[r2SCAN meta-GGA] Si2N2O in No. 36, oxygen antisite on the nitrogen site paired with an oxygen antisite on the nitrogen site, charge -2 (remark: the vacancy's electrons may be shared out unevenly): Bader atomic charge at a single Si site (distance to defect centre: 2.5 Å) = 1.92 e, Bader atomic charge at a single N site (distance to defect centre: 2.6 Å) = -2.31 e, Bader atomic charge at a single O site (distance to defect centre: 2.7 Å) = -1.63 e, Bader atomic charge at a single Si site (distance to defect centre: 2.9 Å) = 2.51 e, Bader atomic charge at a single Si site (distance to defect centre: 3.0 Å) = 3.14 e, Bader atomic charge at a single N site (distance to defect centre: 3.4 Å) = -2.27 e
[r²SCAN on r²SCAN+rVV10 geometries] α-cristobalite SiO2(101) with 4.9 single silanols per nm², Si atom (in C2H6O2Si; bonded to 2 O, and to O of the surface) of the adsorbed product of the step O-Si(nPr)(OMe)2* + H → O-Si(OMe)2* + C3H8 (earlier: Si(nPr)(OMe)3 binds at O-H and loses OMe as MeOH), coverage 0.61 per nm² (remark: the product may have lower forms): ground-state partial charge on Si from Bader analysis = 2.42 e, Bader charge of Si with the core hole (hole charge included) = 2.64 e, Si local magnetic moment (spin part, ground state) = 0.28 μ_B, site-resolved Si spin moment after core-hole creation = 0.29 μ_B, adsorbate Bader electron gain in the core-hole state (overstates charge transfer) = 0.29
[r²SCAN on r²SCAN+rVV10 geometries] Ir(111) surface with a 1/4 ML (2×2) oxygen overlayer in fcc hollow sites, Si atom (bonded to H and 3 C) of intact adsorbed SiHMe3, coverage 0.98 per nm² (remark: at best metastable, as a reacted form is lower): ground-state partial charge on Si from Bader analysis = 2.71 e, Bader charge of Si with the core hole (hole charge included) = 1.65 e, adsorbate Bader electron gain in the core-hole state (overstates charge transfer) = 0.55
[r²SCAN on r²SCAN+rVV10 geometries] bare RuAl (110) substrate, Si atom (in C6H18N3Si; bonded to 3 N, and to Ru of the surface) of reacted SiH(NMe2)3 (split into C6H18N3Si (on Ru) and H (on Ru)), coverage 1.00 per nm² (remark: other products may be lower): ground-state partial charge on Si from Bader analysis = 2.33 e, Bader charge of Si with the core hole (hole charge included) = 1.84 e, adsorbate Bader electron gain in the core-hole state (overstates charge transfer) = 1.10
[r²SCAN on r²SCAN+rVV10 geometries] am-HfO2 with a surface OH concentration of 6.7 per nm², Si atom (in Cl5Si2; bonded to 3 Cl and Si) of reacted Si2Cl6 (split into Cl5Si2 (on O) and Cl (with no bond to the surface)), coverage 0.84 per nm² (remark: one small patch, and a learned potential made the glass; other products may be lower): ground-state partial charge on Si from Bader analysis = 2.01 e, Bader charge of Si with the core hole (hole charge included) = 1.35 e, adsorbate Bader electron gain in the core-hole state (overstates charge transfer) = 0.12
[r²SCAN on r²SCAN+rVV10 geometries] Si(100)-(2×1), with one H on each dimer atom, surface Si atom (bonded to 3 Si, and to Co of the adsorbate; 0.2 Å below the adsorbate-free surface's top heavy atom; one of 2 alike) beside the adsorbed product of the step Si-H* + CoCp2 → Si-Co(C5H5)* + CpH, coverage 0.85 per nm² (remark: the product may have lower forms): ground-state partial charge on Si from Bader analysis = 0.00 e, Bader charge of Si with the core hole (hole charge included) = -1.25 e
[r2SCAN meta-GGA] 4H-SiC, carbon antisite on the silicon site paired with oxygen incorporated on the carbon sublattice, 4H polytype, charge +2, on the Si site with 4 C at 1.88 to 1.89 Å and the C site with 4 Si at 1.88 to 1.90 Å, atom: Si with 1 O at 1.84 Å and 3 C at 1.84 to 1.86 Å, 1.8 Å from the defect: ground-state q_Bader(Si) = 2.81 e, change in Si Bader charge relative to the perfect crystal = 0.07 e
[r²SCAN on r²SCAN+rVV10 geometries] amorphous Si3N4 bearing 4.3 NH2 groups and 4.3 NH groups per square nanometer, Si atom (in C3H9Si; bonded to 3 C, and to N of the surface) of the adsorbed product of the step N-H* + SiMe3(NMe2) → N-SiMe3* + HNMe2, coverage 0.86 per nm² (remark: one small patch, and a learned potential made the glass; the surface is metastable, as it has a lower form; the product may have lower forms): ground-state partial charge on Si from Bader analysis = 2.88 e, Bader charge of Si with the core hole (hole charge included) = 2.23 e, adsorbate Bader electron gain in the core-hole state (overstates charge transfer) = 0.30